HSEsol run on Zr₃MoRu₂Si₃ (Amm2) finished: density of states within about 0.2 eV of the Fermi level = 0.222 states/eV per atom
SOGGA11 run on Zr₅Sn (Cmmm) (remark: doubtful: the average over energy may be far from the value at the Fermi level itself, and can even change the other way) finished: density of states within about 0.2 eV of the Fermi level = 1.098 states/eV per atom
PBEsol run on Ca3AlO (Pm-3m), -1% uniaxial strain along [110] finished: density of states within about 0.2 eV of the Fermi level = 0.712 states/eV per atom
optB86b-vdW run on Ti₂TaNbGe₂ (P-4m2) finished: density of states within about 0.2 eV of the Fermi level = 0.624 states/eV per atom
LDA (VWN) run on InGa₄Bi₅ (I-4m2) finished: density of states within about 0.2 eV of the Fermi level = 0.145 states/eV per atom
rev-vdW-DF2 run on HfRuRhGa (F-43m), (001) biaxial strain, ε = +3% finished: density of states within about 0.2 eV of the Fermi level = 0.148 states/eV per atom, energy relative to the unstrained cell = 29.17 meV/atom, mean in-plane stress, positive in tension = 10.06 GPa
LDA run on CaF2-type platinum dialuminide, uniaxially strained by -3.6% along [001] finished: density of states within about 0.2 eV of the Fermi level = 0.388 states/eV per atom, mean Fermi velocity = 9.864 10⁵ m/s, energy relative to the unstrained cell = 7.306 meV/atom, uniaxial stress, positive in tension = -3.943 GPa
r²SCAN+rVV10 run on chromium diselenide (R-3m) finished: density of states within about 0.2 eV of the Fermi level = 0.538 states/eV per atom, mean Fermi velocity = 3.937 10⁵ m/s, spin polarisation near the Fermi level = 56.18 %, largest spin moment on one atom = 2.751 μB
LDA run on CaMg₂Ga₄ (I4/mmm) finished: density of states within about 0.2 eV of the Fermi level = 0.459 states/eV per atom
r²SCAN-L run on Ta₄Nb₂C₃ (P3m1) finished: density of states within about 0.2 eV of the Fermi level = 0.259 states/eV per atom
HSE06 run on Ta₄SbC₂As (P-6m2) finished: density of states within about 0.2 eV of the Fermi level = 0.358 states/eV per atom
HSEsol run on LaAg₂Al₃ (P6/mmm) finished: density of states within about 0.2 eV of the Fermi level = 0.203 states/eV per atom
PBEsol run on CaIrPd (Imma) finished: density of states within about 0.2 eV of the Fermi level = 0.567 states/eV per atom, shear modulus (Hill average) = 64.32 GPa, Young's modulus (Hill average) = 168.1 GPa, Drude plasma energy (mean over directions) = 4.389 eV, resistivity times mean free path, ρλ (mean over directions) = 14.12 10⁻¹⁶ Ω m², Poisson's ratio (Hill average) = 0.306
r2SCAN run on Pt₅Au (P4/mmm), (001) biaxial strain, ε = +2.4% finished: density of states within about 0.2 eV of the Fermi level = 1.348 states/eV per atom, mean in-plane stress, positive in tension = 2.727 GPa
BEEF-vdW run on V₅Pt (Cmmm) finished: density of states within about 0.2 eV of the Fermi level = 0.886 states/eV per atom
optB86b-vdW run on cobalt monosilicide (Pnma), uniaxially strained by +0.5% along [010] finished: density of states within about 0.2 eV of the Fermi level = 0.592 states/eV per atom